Calculated properties

With r²SCAN, we obtain for TiPdGe (Pnma) (at 10 GPa) a mean density of states in a window of roughly ±0.4 eV centred on E_F of 0.372 states/eV per atom.

Calculations on In2Au4SbBi (Cmme) with GGA-PBEsol (remark: doubtful) yield a mean density of states in a window of roughly ±0.4 eV centred on E_F of 0.419 states/eV per atom.

Calculations on WMo2TiSe8 (P3m1) with GFN1-xTB (tight binding) (remark: doubtful: it relaxed to a cell whose proportions differ from the given one's by over 8%) yield a mean density of states in a window of roughly ±0.4 eV centred on E_F of 0.332 states/eV per atom.

With rSCAN, we obtain for FePbGe (Pbcm) a mean density of states in a window of roughly ±0.4 eV centred on E_F of 0.645 states/eV per atom, a spin polarization near the Fermi level of -31.95 % and a largest atomic spin magnetic moment of 2.679 Bohr magnetons.

Calculations on ordered Al0.25Ga0.75SnTe (Pm) with BEEF-vdW yield a mean density of states in a window of roughly ±0.4 eV centred on E_F of 0.122 states/eV per atom.

With GGA-PBEsol, we obtain for Co2FePtNi4Pd4 (P1) a mean density of states in a window of roughly ±0.4 eV centred on E_F of 1.219 states/eV per atom, a spin polarization near the Fermi level of -67.09 % and a largest atomic spin magnetic moment of 3.074 Bohr magnetons.

Calculations on ordered NbMo0.5W0.5S4 (Pmm2) with r2SCAN+D3(BJ) yield a mean density of states in a window of roughly ±0.4 eV centred on E_F of 0.461 states/eV per atom.

With SCAN, we obtain for Sn6GePb5 (P3m1) a mean density of states in a window of roughly ±0.4 eV centred on E_F of 0.245 states/eV per atom.